First-principles data

DFT-r2SCAN predicts that the V_Ta–Cl complex in hexagonal TaB2 (P6/mmm) (Cl with 10 B and 2 Ta neighbors) (remark: the real crystal is probably full of vacancies, unlike this ideal one) has a shortest chlorine-boron distance of 2.22 Å, a shortest chlorine-tantalum distance of 2.47 Å and an off-center displacement of Cl from the vacancy at the nearest ideal Ta site of 0.69 Å.